Calculated properties

At the the study of adsorption in HSE06 (starting from r2SCAN's structures) level, the (010) surface of Rh3Bi2S2 (C2/m) shows an adsorption energy of CO by HSE06 of -2.08 eV.
According to r2SCAN meta-GGA, the (10-17) surface of Li3YNi8 (R3m) has a surface energy of 1.71 J/m2.
According to r2SCAN meta-GGA, the (10-10) face of intermetallic Sc5Pb3 (P6_3/mcm, hexagonal) has a work function of 4.40 eV.
At the HSE06 hybrid DFT level, calcium magnesium gold phosphide (Ca3Mg2Au2P4) (P-3m1, trigonal) shows a calculated least direct gap of 0.15 eV, a calculated band gap with spin-orbit coupling of 0.16 eV, a density of 4.89 g/cm³ and an energy above competing phases of 2 meV/atom.
At the r2SCAN meta-GGA level, the (11-21) surface of ErRhSn (P-62m) shows a surface energy of 1.23 J/m2.
According to r2SCAN meta-GGA, scandium selenide (Sc5Se6) (C2/m, monoclinic) has a volume of 21.8 Å³/atom.
According to rev-vdW-DF2, indium gallium telluride (InGaTe) (P3m1, trigonal) has a calculated band gap of 0.00 eV.
According to the study of doping limits (r2SCAN+rVV10, against HSE06's band edges), SbAsSe3 (Pnma) has a n-type doping limit below the conduction-band bottom of 0.10 eV.